Computed values

r2SCAN run on Ca3AgGa2 (space group Cmmm) finished: real part of the dielectric constant at a wavelength of 633 nm = -7.1, optical dielectric constant (imaginary part, 633 nm) = 8.5
r2SCAN run on Ta10Al6B (space group P-31m) finished: real part of the dielectric constant at a wavelength of 633 nm = 2.0, optical dielectric constant (imaginary part, 633 nm) = 27
r2SCAN run on Ti2Co3Ni3 (space group Pmmm) finished: real part of the dielectric constant at a wavelength of 633 nm = 7.5, optical dielectric constant (imaginary part, 633 nm) = 55
r2SCAN run on Ba2Zn4GaSn3 (space group P-4m2) finished: real part of the dielectric constant at a wavelength of 633 nm = 6.5, optical dielectric constant (imaginary part, 633 nm) = 21
r2SCAN+rVV10 run on In5Bi3 (space group Cmmm) finished: real part of the dielectric constant at a wavelength of 633 nm = -31, optical dielectric constant (imaginary part, 633 nm) = 25
r2SCAN run on ScHf2NiCu2Al3 (space group Amm2) finished: real part of the dielectric constant at a wavelength of 633 nm = 0.55, optical dielectric constant (imaginary part, 633 nm) = 19
r2SCAN run on Ca3Pd6Ga2 (space group Im-3m) finished: real part of the dielectric constant at a wavelength of 633 nm = -4.7, optical dielectric constant (imaginary part, 633 nm) = 16
r2SCAN run on LaTcSi (space group P4/nmm) finished: real part of the dielectric constant at a wavelength of 633 nm = 5.1, optical dielectric constant (imaginary part, 633 nm) = 14
r2SCAN+rVV10 run on Sr2AuGaP (space group P21/m) finished: real part of the dielectric constant at a wavelength of 633 nm = 6.7, optical dielectric constant (imaginary part, 633 nm) = 6.4
r2SCAN run on NiZn2 (space group Cmcm) finished: real part of the dielectric constant at a wavelength of 633 nm = -5.1, optical dielectric constant (imaginary part, 633 nm) = 14
r2SCAN run on W2NiIr (space group Pmm2) finished: real part of the dielectric constant at a wavelength of 633 nm = 4.7, optical dielectric constant (imaginary part, 633 nm) = 23
r2SCAN run on Sr2AgAu (space group P21/m) finished: real part of the dielectric constant at a wavelength of 633 nm = -4.9, optical dielectric constant (imaginary part, 633 nm) = 9.9
r2SCAN+rVV10 run on Ba2CuAs2 (space group C2/m) finished: real part of the dielectric constant at a wavelength of 633 nm = 12, optical dielectric constant (imaginary part, 633 nm) = 12
r2SCAN run on Ba2Ag3Zn4In (space group P-4m2) finished: real part of the dielectric constant at a wavelength of 633 nm = -14, optical dielectric constant (imaginary part, 633 nm) = 14
r2SCAN run on NbNi2B2 (space group Cmc21) finished: real part of the dielectric constant at a wavelength of 633 nm = 0.12, optical dielectric constant (imaginary part, 633 nm) = 23
r2SCAN run on Sc4TiPd5 (space group P4/mmm) finished: real part of the dielectric constant at a wavelength of 633 nm = -5.3, optical dielectric constant (imaginary part, 633 nm) = 5.9